Calculated properties

HSE06 predicts that Ce2SeF4 (R-3m) has a magnetic moment of 0.29 μ_B/atom. r2SCAN+rVV10+SOC gives a neutral nitrogen interstitial defect in La2Ag3Cu2 (C2/m) (28-atom supercell, elemental reference states) (remark: doubtful: it includes the strain energy of another functional's geometry) a ΔEf of -1.49 eV. r2SCAN+rVV10 predicts that Ir5Co3 (Cmmm) has a density of states within about 0.4 eV of the Fermi energy of 1.094 states/eV per atom, a spin polarization P close to the Fermi level of -14.47 % and a largest single-site spin moment (m_max) of 1.961 μB. PBEsol predicts that Ni3Cu4 (C2/m) has a density of states within about 0.2 eV of the Fermi energy of 0.935 states/eV per atom, a spin polarization P close to the Fermi level of -18.11 % and a largest single-site spin moment (m_max) of 0.148 μB. r2SCAN predicts that ordered Cd0.8Zn0.2Se0.4S0.4Te0.2 (C2) has an alloy formation enthalpy from the Imm2 parent compounds Cd4ZnS4Te and Cd4ZnSe4Te of 2.513 meV atom⁻¹. r2SCAN+D3(BJ) predicts that a selenium atom occupying a sulfur lattice site (4-fold site) in V4AlS8 (F-43m) (1 of 16 replaced) has a substitution energy E_sub of -0.98 eV. PBEsol gives a neutral gold monovacancy (site 4 of 7) in Pt2Au13 (P-1) (gold-rich, 30 atoms/cell) a ΔEf of 0.76 eV. r2SCAN gives HfVO4 (P2/c) a calculated band-gap energy of 0.35 eV. r2SCAN predicts that Mg7Sc7P2Se12 (R3) (two dopants in close proximity) (remark: doubtful: the reference from which the result counts may be unsound) has a pairwise interaction energy ΔE_int (positive = repulsive) of -0.011 eV. PBEsol predicts that a zinc atom occupying an aluminum lattice site in aluminium nitride (AlN) (Fm-3m) (1 of 16 replaced) has a substitution energy E_sub of 4.53 eV. HSE12s predicts that a two-dimensional (2D) nanosheet of ordered Sn0.5Ge0.5Te (R3m) (thickness 1 layer) has a calculated band-gap energy of 0.66 eV. r2SCAN predicts that a neutral cobalt monovacancy in RuCoGaSi (F-43m) (simulation box of 32 atoms) has a density of states within about 0.4 eV of the Fermi energy of 0.337 states/eV per atom.